Computed values

Q: What does r2SCAN give for CaLiN (Pnma, no. 62)?
A: The average volume per atom is 14 Å3/atom.

Q: What does r2SCAN+rVV10 give for Ru2MgO8(101) (P1, no. 1) (remark: perhaps lowered by a distortion)?
A: The surface energy is 0.2 J/m².

Task: estimate the r2SCAN+rVV10 result for Ga2Sr8O (C2/m, no. 12) (remark: the magnetic order is undecided).
Answer: magnetization M 0.0 μB/atom

Task: estimate the TASK result for IrAlSe3 (R3m, no. 160).
Answer: calculated direct–fundamental bandgap difference (TASK) 0.14 eV